Calculated properties

| Compound | Case | Theory | Remark | Result |
|---|---|---|---|---|
| Si(001)-(2×1):H with rebonded SB steps | reaction GeH2(g) + H* → GeH3* (insertion in a surface bond) at a surface Si atom that is rebonded to a step, surface cell area 4.73 nm² | transition-state theory on rev-vdW-DF2//r²SCAN+rVV10 | not checked against measurements | log10 of the rate constant of crossing the barrier in s⁻¹ (from the adsorbed state, 400 °C) 10.6; log10 of the rate constant of crossing the barrier in s⁻¹ (from the adsorbed state, 600 °C) 11.1; log10 of the rate constant of crossing the barrier in s⁻¹ (from the adsorbed state, 800 °C) 11.4; log10 of the rate constant of crossing the barrier in s⁻¹ (from the adsorbed state, 1000 °C) 11.7 |
| hydroxyl-terminated α-Al2O3(0001), 15.3 bridging OH per nm² | reaction O-AlMeCl* + H2O → O-AlCl(OH)* + CH4 (co-reactant's ligand exchange; following O-H* + AlMe2Cl → O-AlMeCl* + CH4; the grafted Al is bonded to one O and two OH of the surface), surface cell area 1.37 nm² | transition-state theory on ωB97M-V//r²SCAN+rVV10 | r2SCAN+rVV10 missed its lab check on barriers | log10 of the rate constant of crossing the barrier in s⁻¹ (from the adsorbed state, 300 °C) 6.2; log10 of the rate constant of crossing the barrier in s⁻¹ (from the adsorbed state, 400 °C) 7.0 |
| non-crystalline SiO2 with 4.1 surface OH per nm² | reaction O-H* + SiHCl3 → O-SiHCl2* + HCl (first ligand exchange), surface cell area 1.45 nm² | transition-state theory on ωB97M-V//r²SCAN+rVV10 | r2SCAN+rVV10 missed its lab check on barriers; one patch of a glass that a learned potential made | log10 of the rate constant of crossing the barrier in s⁻¹ (from the adsorbed state, 300 °C) 2.6; log10 of the rate constant of crossing the barrier in s⁻¹ (from the adsorbed state, 400 °C) 3.9 |
| pristine Mo(110) surface | reaction F* + BF2* → BF3 (ligand's removal by a reducing agent's fragment; following BF3 → BF2* + F*; the grafted B is bonded to two Mo of the surface), surface cell area 1.12 nm² | transition-state theory on RPBE//r²SCAN+rVV10 | not checked against measurements; the products lie above the transition state | log10 of the rate constant of crossing the barrier in s⁻¹ (100 °C) 7.1; log10 of the rate constant of crossing the barrier in s⁻¹ (200 °C) 8.2; log10 of the rate constant of crossing the barrier in s⁻¹ (300 °C) 8.9; log10 of the rate constant of crossing the barrier in s⁻¹ (400 °C) 9.3 |
| Rh(111) + 9.1 F nm⁻² (terrace) | etch step *RhF3 + *F → RhF4(g) (the Rh is an adatom, and takes F from the terrace), surface unit cell of 0.99 nm² | transition-state theory on rev-vdW-DF2//r²SCAN+rVV10 | not checked against measurements; its electronic state is in doubt; r2SCAN+rVV10's magnetism here may be an artefact; the products lie above the transition state | log10 of the rate constant of crossing the barrier in s⁻¹ (25 °C) 10.3; log10 of the rate constant of crossing the barrier in s⁻¹ (250 °C) 11.2; log10 of the rate constant of crossing the barrier in s⁻¹ (600 °C) 11.8 |
| otherwise clean GaN(10-10) | reaction SiH3* + H* → SiH2* + H2(g) (elimination from an adsorbed fragment; the group's H leaves with the other site's H) at two bonded surface atoms (Ga-H and N-SiH3), 1.32 nm² cell | transition-state theory on r²SCAN+rVV10 | not checked against measurements; the products lie above the transition state | log10 of the rate constant of crossing the barrier in s⁻¹ (700 °C) 2.6; log10 of the rate constant of crossing the barrier in s⁻¹ (900 °C) 4.4; log10 of the rate constant of crossing the barrier in s⁻¹ (1100 °C) 5.8 |
| Cl-covered Si(001)-2×1 | reaction GeH2(g) + Cl* → GeH2Cl* (insertion in a surface bond) at a surface Ge atom next to Si, surface cell area 2.36 nm² | transition-state theory on ωB97M-V//r²SCAN+rVV10 | not checked against measurements; a barrierless path may exist | log10 of the rate constant of crossing the barrier in s⁻¹ (from the adsorbed state, 800 °C) 11.6; log10 of the rate constant of crossing the barrier in s⁻¹ (from the adsorbed state, 1000 °C) 11.8 |
| hydroxylated wurtzite ZnO(0001), with 5.6 bridging OH per nm² | etch step *Zn + *OH + HF(g) → *Zn-F + H2O(g) (HF turning OH into H2O), surface unit cell of 1.08 nm² | transition-state theory on HSE06-D3(BJ)//r²SCAN+rVV10 | not checked against measurements; a higher saddle may lie on the way; the polar slab has an unscreened field; the products lie above the transition state; the saddle covers only a later part of the step | log10 of the rate constant of crossing the barrier in s⁻¹ (from the start of the path, 25 °C) 8.9; log10 of the rate constant of crossing the barrier in s⁻¹ (from the start of the path, 250 °C) 10.7; log10 of the rate constant of crossing the barrier in s⁻¹ (from the start of the path, 600 °C) 11.6 |
| β-Si3N4(0001) terminated with 6.0 NH2 and 6.0 NH groups per nm² | reaction Hf-N-H* + TaCl5 → Hf-N-TaCl4* + HCl (next cycle's ligand exchange; following N-H* + HfCl4 → N-HfCl3* + HCl and then N-HfCl3* + NH3 → N-HfCl2(NH2)* + HCl and then N-HfCl2(NH2)* + NH3 → N-HfCl(NH2)2* + HCl and then N-HfCl(NH2)2* + NH3 → N-Hf(NH2)3* + HCl; the grafted Hf is bonded to one N and two NH2 of the surface), surface cell area 1.50 nm² | transition-state theory on HSE06-D3(BJ)//r²SCAN+rVV10 | r2SCAN+rVV10 missed its lab check on barriers; a higher saddle may lie on the way; other bonds change too; the products lie above the transition state | log10 of the rate constant of crossing the barrier in s⁻¹ (from the adsorbed state, 100 °C) 7.2; log10 of the rate constant of crossing the barrier in s⁻¹ (from the adsorbed state, 200 °C) 8.6; log10 of the rate constant of crossing the barrier in s⁻¹ (from the adsorbed state, 300 °C) 9.6; log10 of the rate constant of crossing the barrier in s⁻¹ (from the adsorbed state, 400 °C) 10.3 |
| hydroxylated MgO(111) whose bridging OH density is 13.1 nm⁻² | reaction O-Mg(C5H5)* + H2O → O-Mg(OH)* + CpH (co-reactant's ligand exchange; following O-H* + MgCp2 → O-Mg(C5H5)* + CpH; the grafted Mg is bonded to one O and two OH of the surface), surface cell area 0.91 nm² | transition-state theory on HSE06-D3(BJ)//r²SCAN+rVV10 | r2SCAN+rVV10 missed its lab check on barriers; a lower path may exist; the products lie above the transition state | log10 of the rate constant of crossing the barrier in s⁻¹ (from the adsorbed state, 300 °C) 4.8; log10 of the rate constant of crossing the barrier in s⁻¹ (from the adsorbed state, 400 °C) 6.1 |
| non-crystalline HfO2 with 6.7 surface OH per nm² | reaction O-H* + Ti(OiPr)4 → O-Ti(OiPr)3* + iPrOH (first ligand exchange), surface cell area 1.19 nm² | transition-state theory on ωB97M-V//r²SCAN+rVV10 | r2SCAN+rVV10 missed its lab check on barriers; crowded by its periodic images; one patch of a glass that a learned potential made; the products lie above the transition state | log10 of the rate constant of crossing the barrier in s⁻¹ (from the adsorbed state, 100 °C) 4.7; log10 of the rate constant of crossing the barrier in s⁻¹ (from the adsorbed state, 200 °C) 6.3; log10 of the rate constant of crossing the barrier in s⁻¹ (from the adsorbed state, 300 °C) 7.3; log10 of the rate constant of crossing the barrier in s⁻¹ (from the adsorbed state, 400 °C) 8.0 |
| rutile SnO2(110), hydroxylated with 4.7 terminal OH/nm² and 4.7 bridging OH/nm² | reaction OH* + MeSO3H → O3SMe* + H2O (surface group's replacement), surface cell area 1.29 nm² | transition-state theory on r²SCAN+rVV10 | not checked against measurements; sensitive to the slab's thickness | log10 of the rate constant of crossing the barrier in s⁻¹ (from an intermediate, 300 °C) 6.8; log10 of the rate constant of crossing the barrier in s⁻¹ (from an intermediate, 400 °C) 7.7 |
| non-crystalline InGaZnO4 with 6.9 surface OH per nm² | reaction O-H* + AlMe3 → O-AlMe2* + CH4 (first ligand exchange), surface cell area 1.16 nm² | transition-state theory on rev-vdW-DF2//r²SCAN+rVV10 | r2SCAN+rVV10 missed its lab check on barriers; one patch of a glass that a learned potential made | log10 of the rate constant of crossing the barrier in s⁻¹ (from the adsorbed state, 100 °C) 8.6; log10 of the rate constant of crossing the barrier in s⁻¹ (from the adsorbed state, 200 °C) 9.4; log10 of the rate constant of crossing the barrier in s⁻¹ (from the adsorbed state, 300 °C) 10.0; log10 of the rate constant of crossing the barrier in s⁻¹ (from the adsorbed state, 400 °C) 10.3 |
| clean Si(001)-2x1, As top layer | reaction Sb (adatom) + As (top layer) → Sb (top layer) + As (adatom) (an adatom's exchange into the top layer), surface cell area 2.36 nm² | transition-state theory on rev-vdW-DF2//r²SCAN+rVV10 | not checked against measurements; a lower path may exist | log10 of the rate constant of crossing the barrier in s⁻¹ (400 °C) 3.1; log10 of the rate constant of crossing the barrier in s⁻¹ (600 °C) 5.3; log10 of the rate constant of crossing the barrier in s⁻¹ (800 °C) 6.7; log10 of the rate constant of crossing the barrier in s⁻¹ (1000 °C) 7.7 |
| β-ZrF4(100) with one added ZrF4 unit | ligand transfer F* + Al(CH3)3 → CH3* + AlF(CH3)2, which hands CH3 to the added Zr atom (originally bonded to 6 F), surface unit cell of 1.54 nm² | transition-state theory on RPBE//r²SCAN+rVV10 | r2SCAN+rVV10 missed its lab check on barriers; a lower path may exist; the products lie above the transition state | log10 of the rate constant of crossing the barrier in s⁻¹ (from the adsorbed state, 150 °C) 5.0; log10 of the rate constant of crossing the barrier in s⁻¹ (from the adsorbed state, 250 °C) 6.6; log10 of the rate constant of crossing the barrier in s⁻¹ (from the adsorbed state, 350 °C) 7.6 |